Calculated properties

Task: estimate the LDA result for MoN [P-62m] (on the lattice of TaN).
Answer: N(E) within ~0.2 eV of E_F 0.937 states/eV per atom

Q: What does PET-OMat-S (machine-learned potential) give for a sheet of CdCl2?
A: The in-plane ⟨Y_2D⟩ is 23.87 N/m.

Q: What does TPSS give for TaW₃Si₈ (tantalum tungsten silicide) [Cmmm, orthorhombic]?
A: The calculated E_g is 0.0 eV.

Task: estimate the HSE06 result for a sheet of HfSnSeS3 (-1.6% uniaxial strain in its plane, at right angles to a shortest lattice vector).
Answer: calculated E_g 0.9 eV

Q: What does r2SCAN give for In₃As₂Sb [P1, triclinic] (+1.5% biaxial strain parallel to (010))?
A: The longest In bond length in the first coordination shell is 2.849 Å and the strain along the (010) plane normal is -0.961 %.

Q: What does PET-OMAD-S (machine-learned potential) give for PbSi5N8 [Pm]?
A: The mean atomic volume is 11 A^3/atom.

Q: What does PBE give for brunogeierite (GeFe₂O₄) (at p = 3 GPa)?
A: The magnetization M is 1.1 μB/atom.

Task: estimate the PBE result for ordered Mg₀.₅Zn₀.₅O [P-6m2, hexagonal].
Answer: arithmetic mean of the Voigt and Reuss shear moduli 50.40 GPa, Hill-averaged Young's modulus 134.9 GPa, elastic stiffness c11 181.0 GPa, elastic stiffness c12 133.5 GPa and elastic stiffness c13 95.71 GPa